Crystal & Functional & Remark & Result \\
\hline
a single S adatom on Rh(110) & transition-state theory on PBEsol & the same calculation in r2SCAN+rVV10 missed its lab check on barriers & hopping rate per path in the second easiest direction at 25 °C 0.16 s⁻¹; hopping rate per path in the second easiest direction at 100 °C 65 s⁻¹; hopping rate per path in the second easiest direction at 250 °C 61000 s⁻¹; hopping rate per path in the second easiest direction at 400 °C 2.7e+06 s⁻¹ \\
isolated Si adatom on the bare GaAs(110) surface & transition-state theory on HSE06//r2SCAN+rVV10 with r2SCAN+rVV10's prefactor & the same calculation in r2SCAN+rVV10 missed its lab check on barriers; the adatom is metastable, as it's lower once it enters or rearranges the surface & hopping rate per path in the second easiest direction at 25 °C 4.1e-05 s⁻¹; hopping rate per path in the second easiest direction at 100 °C 0.11 s⁻¹; hopping rate per path in the second easiest direction at 250 °C 900 s⁻¹; hopping rate per path in the second easiest direction at 400 °C 130000 s⁻¹ \\
V monomer on W(100) & transition-state theory on r2SCAN+rVV10 & this method missed its lab check on barriers; the program warned about an electronic state; the slab's magnetism may be an artefact & hopping rate per path in the second easiest direction at 25 °C 2.6e-15 s⁻¹; hopping rate per path in the second easiest direction at 100 °C 9.2e-10 s⁻¹; hopping rate per path in the second easiest direction at 250 °C 0.0020 s⁻¹; hopping rate per path in the second easiest direction at 400 °C 6.6 s⁻¹ \\
Ni monomer on Ru(101̄0) & transition-state theory on PBEsol & the same calculation in r2SCAN+rVV10 missed its lab check on barriers & hopping rate per path in the second easiest direction at 25 °C 8.5e-07 s⁻¹; hopping rate per path in the second easiest direction at 100 °C 0.0043 s⁻¹; hopping rate per path in the second easiest direction at 250 °C 73 s⁻¹; hopping rate per path in the second easiest direction at 400 °C 16000 s⁻¹ \\
isolated Bi adatom on the bare NiAl(110) surface & transition-state theory on rev-vdW-DF2 with r2SCAN+rVV10's prefactor & the same calculation in r2SCAN+rVV10 missed its lab check on barriers & hopping rate per path in the second easiest direction at 25 °C 1600 s⁻¹; hopping rate per path in the second easiest direction at 100 °C 96000 s⁻¹; hopping rate per path in the second easiest direction at 250 °C 1e+07 s⁻¹; hopping rate per path in the second easiest direction at 400 °C 1.4e+08 s⁻¹ \\
isolated Ti adatom on the bare InP(110) surface & transition-state theory on rev-vdW-DF2 with r2SCAN+rVV10's prefactor & the same calculation in r2SCAN+rVV10 missed its lab check on barriers; the adatom is metastable, as it's lower once it enters or rearranges the surface; it lies within the top layers, so is no ordinary adatom; assumes that the spin changes freely along the path & hopping rate per path in the second easiest direction at 25 °C 7.2e-28 s⁻¹; hopping rate per path in the second easiest direction at 100 °C 8.9e-20 s⁻¹; hopping rate per path in the second easiest direction at 250 °C 1.5e-10 s⁻¹; hopping rate per path in the second easiest direction at 400 °C 2e-05 s⁻¹ \\
Na₁ on the siloxane-bridged α-quartz SiO₂(0001) surface & transition-state theory on PBEsol & the same calculation in r2SCAN+rVV10 missed its lab check on barriers; the search for paths was incomplete; a saddle lies slightly off the traced path; the prefactor is assumed, and may be tenfold off & hopping rate per path in the second easiest direction at 25 °C 1.5e+10 s⁻¹; hopping rate per path in the second easiest direction at 100 °C 6.5e+10 s⁻¹; hopping rate per path in the second easiest direction at 250 °C 3.6e+11 s⁻¹ \\
isolated Co adatom on 2 ML of pseudomorphic Rh on Cu(111) & transition-state theory on RPBE with r2SCAN+rVV10's prefactor & not checked against measurements; probably depends on the cell's size; the added element's arrangement is assumed & hopping rate per path in the second easiest direction at 25 °C 1.1e+10 s⁻¹; hopping rate per path in the second easiest direction at 100 °C 3.2e+10 s⁻¹; hopping rate per path in the second easiest direction at 250 °C 1.2e+11 s⁻¹ \\